La6MgGe2S14 (P3), electrons by HSE06 + spin-orbit coupling → absolute Seebeck coefficient S(T = 300 K) at doping level N = 1e+21 cm⁻³ -34 μV K⁻¹
scandium tungsten nitride (ScWN3) (R3c), W-on-Sc antisite (W(Sc)), μi fixed by the host's decomposition phases by r2SCAN with HSE06 band edges (remark: further charges may be stable) → E_f(q = +2, EF = E_VBM) -2.60 eV, E_f(q = +1, EF = E_VBM) -0.17 eV
Sc3Co2 (P-3m1) by r²SCAN (remark: The state that began with all its spins parallel has lost its moments, and lies 17 meV per spin above this order in r2SCAN, which is far less than parallel spins do in the model. So its spins don't follow the model, and none of these values can be relied on) → mean spins by Hirshfeld partitioning (Co) 0.69 μB
ZnAl4As4Se (R3m) by HSE06 + spin-orbit coupling → intrinsic carrier conc. (T = 900 K) 2.1e+14 cm⁻³